Simulation summary

Crystal	Symmetry	System	Theory	Remark	Result
one gallium atom on an unsupported 1T-phase HfSe₂ monolayer with one selenium vacancy on the upper side	-	at the top of the penetration barrier	r2SCAN+rVV10	the spin state depends on the k-mesh	Hirshfeld spin moment of Ga 0.14 μB; N↑ − N↓ 1 μB
Ru at the Σ17 (530)[001] STGB in bcc Mo	-	1 solute atom per 0.87 nm²	r2SCAN	not checked against measurements	E_seg^FS (substitutional site in bulk Mo → most stable site on either fracture surface, negative = bound) -0.96 eV
H loss from adsorbed AlH(CH₃)₂ to give Al(CH₃)₂* and H* on the Al/Ni termination of NiAl(110) after preadsorption of 8.5 CO/nm²	-	in-plane cell area 0.94 nm²	optB88-vdW//rev-vdW-DF2	the same calculation in rev-vdW-DF2 missed its lab check on clean surfaces' barriers; the products may have a lower form, or attract	reverse E_a relative to isolated adsorbed products 0.47 eV
amorphous InGaZnO4 of low density (5.53 g/cm³)	-	O atom (bonded to 3 Ga and 1 Zn; 3.69 Å from the defect) at interstitial H (charge -1; as H on metal; nearest metals Zn at 1.6 Å, Zn at 1.7 Å, In at 3.2 Å, In at 3.4 Å and Zn at 3.4 Å)	r2SCAN	such values missed their lab check; a learned potential made the glass; usually not the lowest form at this charge	¹⁷O quadrupole coupling constant (C_Q) 3.88 MHz; η_Q 0.75
cleavage of SiF₂N(CH₃)₂* into N(CH₃)₂* and SiF₂* on IrSi(011) terminated by Si (axis convention b < a < c)	-	-	r2SCAN+rVV10//rev-vdW-DF2	not checked against measurements	reaction energy with each species adsorbed separately 0.43 eV
Cu	Fm3̄m	free-standing (111) slab, 0.62 nm thick,, thickness: 3 atomic layers, top-side adsorbate: ordered O at 9 atoms/nm², temperature: 300 K, transport direction: [101̄]	RPBE on rescaled r2SCAN geometries	not checked against measurements; functionals differ widely on its moments	Sharvin conductance per width G_Sh/W at a Fermi-level offset of -0.2 eV 5.05 G₀/nm; Sharvin conductance per width G_Sh/W at a Fermi-level offset of -0.1 eV 5.55 G₀/nm; Sharvin conductance per width G_Sh/W at a Fermi-level offset of +0.1 eV 5.60 G₀/nm; Sharvin conductance per width G_Sh/W at a Fermi-level offset of +0.2 eV 5.34 G₀/nm
2H-MoSe₂	-	magnesium-for-molybdenum substitution (Mg_Mo), best-case growth conditions for incorporation, μ_Mg = -2.88 eV and μ_Mo = -2.13 eV with the elemental standard states as zero	r2SCAN+rVV10 with HSE06 band edges	a lower state may be missing; not checked against measurements	formation energy at the VBM for charge state -3 6.29 eV
oxygen vacancy near the a-Al₂O₃/a-InGaZnO₄ interface	-	1.2 Å into the amorphous Al2O3 from interface 1, total charge +2, reaction: H in the O vacancy + H on a nearby anion → the vacancy + H2	r2SCAN + harmonic transition-state theory	one path at one site in one model; may include a change elsewhere in the stack; only H's modes are counted, with one too many at the saddle; no tunnelling; not checked against measurements	forward H/D kinetic isotope effect at 125 °C 2.1; forward H/D kinetic isotope effect at 400 °C 1.4; reverse H/D kinetic isotope effect at 125 °C 1.1; reverse H/D kinetic isotope effect at 400 °C 1.1